Pb3HfZrO7 [I4mm]; PBEsol; formation enthalpy -2.31 eV per atom
RhCoNi<sub>2</sub> [C2/m]; r2SCAN (remark: doubtful: it includes the strain energy of another functional's geometry); formation enthalpy 0.03 eV per atom
TiCoNi<sub>2</sub>Al<sub>2</sub> [Amm2]; r2SCAN (remark: doubtful: it includes the strain energy of another functional's geometry); formation enthalpy -0.44 eV per atom
TaNb<sub>2</sub>VO<sub>10</sub> [P4mm]; PBE (remark: doubtful: it includes the strain energy of another functional's geometry); formation enthalpy -2.45 eV per atom
In<sub>4</sub>Ga<sub>4</sub>SSe<sub>7</sub> [P3m1]; r2SCAN+rVV10 (remark: doubtful: it includes the strain energy of another functional's geometry); formation enthalpy -0.65 eV per atom
Sr<sub>2</sub>BiTaO<sub>6</sub> [P4/mmm]; r2SCAN (remark: doubtful: it includes the strain energy of another functional's geometry); formation enthalpy -2.54 eV per atom
RbKAl<sub>2</sub>F<sub>8</sub> [Cmmm]; PBEsol; formation enthalpy -3.38 eV per atom
CdZn2Se3 [P3m1], P3m1 order with 33% unlike pairs; PBE; formation enthalpy -0.66 eV per atom